Simulation summary

trigonal SrScPt2Ga2 (space group #164) / DFT-HSE06 / volume: 20.8 Å³/atom
monoclinic ScS2 (space group #12) / DFT-r2SCAN / calculated smallest direct gap: 1.947 eV
orthorhombic Al2Se3 (space group #33), at 3 GPa / DFT-r2SCAN (remark: doubtful) / electron effective mass: 0.40 m_e
HfMnRhIr (space group P-42m), on the lattice of HfMnRhFe / DFT-PBEsol / density of states within about 0.4 eV of the Fermi level: 0.554 states/eV per atom / spin polarisation near the Fermi level: -7.65 % / largest spin moment on one atom: 3.617 μB
Tl2AsBi (space group I-42d) / WC / density of states within about 0.2 eV of the Fermi level: 0.174 states/eV per atom
monoclinic C2As2F12N2Te4 (space group #14), at 8 GPa / BEEF-vdW / volume: 15.4 Å³/atom
hexagonal Co3Pd (space group #187), ferromagnetically ordered / PBEsol+SOC / density of states within about 0.2 eV of the Fermi level: 0.997 states/eV per atom / largest spin moment on one atom: 1.726 μB / largest orbital moment on one atom, in size: 0.089 μB
rhombohedral Mg4RhPd2Ag (space group #166), +3% (0001) biaxial strain, out-of-plane dimension fixed / vdW-DF-C09 / calculated band gap: 0.00 eV
trigonal Mg2In2Se3Te2 (space group #164), fixed Mg2In2S3Te2 cell / r2SCAN+D3(BJ) / mean distance to the nearest neighbour: 2.612 Å / mean distance from the Se site to its first shell of neighbours: 2.685 Å
gray As, ε_biax = +2.4% in the (0001) plane / PET-OMat-S+D3(BJ) (machine-learned potential) (remark: without LO-TO splitting) / highest zone-center phonon: 244 cm-1 [experiment: unstrained As (A7, R-3m): highest zone-centre phonon = 257 cm⁻¹ (A1g mode, approximate, Raman spectroscopy)]
orthorhombic LaZrAgN (space group #63), ε_biax = +2% in the (100) plane / PET-MAD-S 1.6 (machine-learned potential) / volume: 20.3 Å³/atom
monoclinic HfTa3N4 (space group #12) / vdW-DF-cx / volume: 11.0 Å³/atom
SnTe (space group Pnma), -0.5% uniaxial strain along [010] / r2SCAN+rVV10 / longest distance from Te to its first shell of neighbours: 2.983 Å / mean transverse strain: 0.221 %
phi-AgIn2 / DFT-r2SCAN / density: 8.323 g/cm³ / mean distance to the nearest neighbour: 2.930 Å / shortest distance from In to its first shell of neighbours: 2.962 Å / longest distance from In to its first shell of neighbours: 3.665 Å
CaSn2Zn3O6 (space group P4mm) / SG4 / density of states within about 0.4 eV of the Fermi level: 0.040 states/eV per atom
monoclinic La3Al4Ge2 (space group #12) / MACE-MPA-0 (machine-learned potential) / formation energy: -0.64 eV/atom